Simulation summary

CaLaNi2Pb2 (P-3m1) / DFT-HSE06 / formation energy per atom: -0.38 eV atom⁻¹
AgInOS (P21/c) / DFT-HSE06 (remark: doubtful: it includes the strain energy of another functional's geometry) / formation energy per atom: -0.81 eV atom⁻¹
Ba2CoKN (P4/mmm) / BEEF-vdW / formation energy per atom: 0.18 eV atom⁻¹
Cu2HgPbSeTe3 (Cm) / rev-vdW-DF2 (remark: doubtful: it includes the strain energy of another functional's geometry) / formation energy per atom: -0.08 eV atom⁻¹
Ag2SbInTe4 (C2) / DFT-PBEsol (remark: doubtful: it relaxed to a cell whose proportions differ from the given one's by over 8%) / formation energy per atom: -0.04 eV atom⁻¹
Hf3W2Se9Te (P3m1) / rVV10 / formation energy per atom: -0.77 eV atom⁻¹
ordered Cd0.75Zn0.25Se (C2/m) / PET-OMAD-S (machine-learned potential) / formation energy per atom: -0.45 eV atom⁻¹
HgIn4P4Te (R3m) / DFT-PBEsol / formation energy per atom: -0.17 eV atom⁻¹
dipotassium tetrachlorozincate (C2/m) / DFT (LDA) (remark: doubtful: it includes the strain energy of another functional's geometry) / formation energy per atom: -1.76 eV atom⁻¹
LaYSbP (R3m) / DFT-r2SCAN / formation energy per atom: -1.62 eV atom⁻¹
YbAg2 (Fd-3m) / DFT-r2SCAN (remark: doubtful: two programs disagree under PBEsol) / formation energy per atom: -0.37 eV atom⁻¹
RhCo2Ni2Al5 (P4/mmm) / DFT-PBEsol / formation energy per atom: -0.72 eV atom⁻¹
Mg4Zn3O7 (R-3m), R-3m atomic arrangement with 43% mixed pairs / DFT-r2SCAN / formation energy per atom: -2.41 eV atom⁻¹
PtCu (Pm-3m) / PET-OMat-S (machine-learned potential) / formation energy per atom: -0.10 eV atom⁻¹
TlNa2AgO2 (I4/mmm) / MS0 / formation energy per atom: -0.89 eV atom⁻¹
Ta2Re4W (C2/m) / r2SCAN-L / formation energy per atom: -0.12 eV atom⁻¹
WCu6Al5 (Cmmm) / r2SCAN+rVV10+SOC / formation energy per atom: -0.07 eV atom⁻¹
Ta3TiMn8W4 (Pm-3m) / PET-OMat-S (machine-learned potential) / formation energy per atom: -0.15 eV atom⁻¹
CdIn2SnAs3P (Cm), Cm order with 50% unlike pairs / DFT-r2SCAN / formation energy per atom: -0.27 eV atom⁻¹
Na4Cu2PSb (Amm2) / PET-OMat-S (machine-learned potential) / formation energy per atom: -0.33 eV atom⁻¹
Sr2UZnO6 (Fm-3m) / DFT-r2SCAN / formation energy per atom: -2.97 eV atom⁻¹
Mg2YBiO6 (R3) / DFT-PBEsol / formation energy per atom: -2.35 eV atom⁻¹
TiMoCo4Ag2 (P-4m2) / DFT-HSE06 / formation energy per atom: 0.73 eV atom⁻¹
TaNb2W4Mo (R-3m) / DFT-PBEsol / formation energy per atom: -0.06 eV atom⁻¹
SnCd5S3TeSe2 (Cm) / DFT-PBEsol / formation energy per atom: -0.45 eV atom⁻¹
Cu2SiS4 (I-42m) / DFT-PBEsol / formation energy per atom: -0.37 eV atom⁻¹
Sc5In4Tl (P4/mmm) / DFT-PBEsol / formation energy per atom: -0.47 eV atom⁻¹
Mg3GeS2Se2 (Cmmm) / DFT (LDA) (remark: doubtful: it includes the strain energy of another functional's geometry) / formation energy per atom: -1.11 eV atom⁻¹
BaPbHf2O6 (Fm-3m) / r2SCAN+rVV10 / formation energy per atom: -3.25 eV atom⁻¹
K5PtCuO2 (P4/mmm) / DFT-PBEsol / formation energy per atom: -0.55 eV atom⁻¹
Co2InAg3Cu4 (Amm2) / DFT-r2SCAN / formation energy per atom: 0.13 eV atom⁻¹
VCr2InB4 (Pmmm) / SevenNet-l3i5 (machine-learned potential) / formation energy per atom: -0.44 eV atom⁻¹